When the (001) surface of NaAuS4O14 (space group P21/c) (ending in O over O, S, O, O and O, from the bulk band edges) is calculated with r2SCAN, the IP is 9.22 eV.

We ran r²SCAN+rVV10 with HSE06 band edges on lithium in an interstitial position in rock-salt lanthanum phosphide (at the chemical potential limit most favorable to the defect) (remark: Its formation energy is below zero at every Fermi level, so either the crystal takes up this defect in bulk, or a competing phase that would limit it isn't listed) and found that its formation energy for E<sub>F</sub> in the middle of the band gap is -0.33 eV.

When a (102)-oriented MgCdZn<sub>2</sub>O<sub>4</sub> surface (space group I-42m, no. 121) (O termination above MgCdZn<sub>2</sub>O<sub>2</sub>, from the bulk band edges) is calculated with r2SCAN, the EA is 4.57 eV.

When a (102)-oriented NiSi<sub>3</sub>P<sub>4</sub> surface (space group I-42m, no. 121) (NiSi<sub>3</sub>P<sub>4</sub> termination above NiSi<sub>3</sub>P<sub>4</sub>, from the bulk band edges) is calculated with HSE06, the IP is 5.53 eV.

We ran r²SCAN with HSE06 band edges on a missing oxygen atom in GaAlO<sub>3</sub> (space group R32, no. 155) (9e position (0.71, 0, 0.5), grown under conditions most conducive to this defect) and found that its formation energy for E<sub>F</sub> in the middle of the band gap is 1.87 eV.

We ran r2SCAN on a random alloy of V0.5Mo0.5P4 (space group C2/c) and found that its average V–P bond length is 2.43 angstrom and its average Mo–P bond length is 2.44 angstrom.

We ran r2SCAN on the (001) surface of YRuO4 (space group P21/c) (ending in RuO over O, from the bulk band edges) and found that its IP is 5.95 eV.

We ran r2SCAN on a (101)-oriented Ca<sub>5</sub>InAl<sub>2</sub> surface (space group I4/mcm, no. 140) (half a layer of Ca termination above Ca and Al) and found that its outward displacement of the outermost Ca atoms relative to the slab centre is -0.21 angstrom.

When a (100)-oriented monoclinic gallium oxide surface (O termination above GaO) is calculated with r2SCAN, the direction-averaged surface stress (tensile positive) is 2.8 N/m.

When the (100) surface of BaDy2NiO5 (space group Immm) (ending in BaDy2NiO5 over BaDy2NiO5) is calculated with r²SCAN+U (remark: 4f levels left out), the empty surface state depth below E<sub>C</sub> is 0.19 eV and the direction-averaged surface stress (tensile positive) is 1.1 N/m.

When a missing oxygen atom in Sr<sub>3</sub>B<sub>6</sub>O<sub>11</sub>F<sub>2</sub> (space group P2<sub>1</sub>, no. 4) (Wyck. 2a, frac. coords. 0.31 0.02 0.69) is calculated with HSE06 (remark: further charges may be stable), the charge-state transition level (2+/0) referenced to the VBM is 3.61 eV and the charge-state transition level (2+/0) under the CBM is 3.63 eV.

When the (10-12) surface of InSiSe3 (space group P-31m) (ending in Se over Se, InSi, Se and Se, from the bulk band edges) is calculated with r²SCAN+rVV10, the IP is 6.05 eV.

We ran r2SCAN on a (311)-oriented half-Heusler TaCoSn surface (half a layer of Sn termination above Co, from the bulk band edges) and found that its IP is 5.00 eV.

When a complex of a sulfur-on-oxygen substitution and a barium-on-hafnium substitution in monoclinic hafnium oxide (space group P2<sub>1</sub>/c, no. 14) is calculated with HSE06 (remark: Ba_Hf–S_O(+4) may not be converged), the charge-state transition level (4+/2+) referenced to the VBM is 1.69 eV and the charge-state transition level (4+/2+) under the CBM is 4.00 eV.

When a complex of a phosphorus-on-silicon substitution and a phosphorus-on-silicon substitution in hafnon (hafnium silicate) is calculated with r2SCAN (remark: some electrons of P_Si–P_Si(-4) may be the host's own; P_Si–P_Si(-4) may not be converged), the charge-state transition level (2-/4-) referenced to the VBM is 5.57 eV.

When a missing barium atom in barytocalcite barium calcium carbonate (at the chemical potential limit most favorable to the defect) is calculated with r²SCAN with HSE06 band edges (remark: further charges may be stable), the ΔE<sub>f</sub>(q = -1) with the Fermi energy at the VBM is 3.88 eV and the ΔE<sub>f</sub>(q = -2) with the Fermi energy at the VBM is 6.02 eV.